{"compound": "AlB2", "space_group": "P6/mmm", "method": "r2SCAN+rVV10", "density of states within about 0.4 eV of the Fermi energy [states/eV per atom]": 0.117}